Computed values

## InGaZnO4 in the amorphous phase, Zn atom (bonded to 4 O; 3.76 Å from the defect) at an O vacancy holding one H (charge +1; as H on metal; the missing O was bonded to 1 Ga and 3 Zn; nearest metals Zn at 1.8 Å, Zn at 1.9 Å, Zn at 2.6 Å, Ga at 3.0 Å and In at 3.4 Å)
HSE06 on r²SCAN geometries results
remark: such values missed their lab check; a learned potential made the glass
⁶⁷Zn NQCC (C_Q): 29.2 MHz